Computed values

When La3N11Si6 (space group #100) is calculated with PBEsol, quasi-harmonic to first order, the mean linear thermal expansion at 300 K by PBEsol is 3.3 10⁻⁶/K, the mean linear thermal expansion from 300 to 1000 K by PBEsol is 4.6 10⁻⁶/K, the mean Grüneisen parameter at 300 K by PBEsol is 0.70, the thermal pressure coefficient at 300 K by PBEsol is 1.48 MPa/K, the thermal expansion along a at 300 K by PBEsol is 4 10⁻⁶/K and the thermal expansion along b at 300 K by PBEsol is 4 10⁻⁶/K.
We ran PBEsol, quasi-harmonic to first order on BCoTi (space group #63) and found that its mean linear thermal expansion at 300 K by PBEsol is 6.4 10⁻⁶/K, its mean linear thermal expansion from 300 to 1000 K by PBEsol is 7.5 10⁻⁶/K, its mean Grüneisen parameter at 300 K by PBEsol is 1.29 and its thermal pressure coefficient at 300 K by PBEsol is 4.09 MPa/K.
We ran PBEsol, quasi-harmonic to first order on Tb4PtGa12 (space group Im-3m) and found that its mean linear thermal expansion at 300 K by PBEsol is 14.7 10⁻⁶/K, its mean linear thermal expansion from 300 to 1000 K by PBEsol is 15.2 10⁻⁶/K, its mean Grüneisen parameter at 300 K by PBEsol is 1.80 and its thermal pressure coefficient at 300 K by PBEsol is 3.96 MPa/K.
We ran PBEsol, quasi-harmonic to first order on Ag4Zn (space group I4/m) and found that its mean linear thermal expansion at 300 K by PBEsol is 18.9 10⁻⁶/K, its mean Grüneisen parameter at 300 K by PBEsol is 2.58 and its thermal pressure coefficient at 300 K by PBEsol is 6.48 MPa/K.
When NiZn2 (space group #63) is calculated with PBEsol, quasi-harmonic to first order, the mean linear thermal expansion at 300 K by PBEsol is 16.1 10⁻⁶/K, the mean Grüneisen parameter at 300 K by PBEsol is 2.10, the thermal pressure coefficient at 300 K by PBEsol is 6.84 MPa/K, the thermal expansion along a at 300 K by PBEsol is 7.4 10⁻⁶/K, the thermal expansion along b at 300 K by PBEsol is 20.3 10⁻⁶/K and the thermal expansion along c at 300 K by PBEsol is 20.6 10⁻⁶/K.
When C15 Co2Lu is calculated with PBEsol, quasi-harmonic to first order, the mean linear thermal expansion at 300 K by PBEsol is 11.3 10⁻⁶/K, the mean linear thermal expansion from 300 to 1000 K by PBEsol is 11.6 10⁻⁶/K, the mean Grüneisen parameter at 300 K by PBEsol is 1.59 and the thermal pressure coefficient at 300 K by PBEsol is 4.62 MPa/K.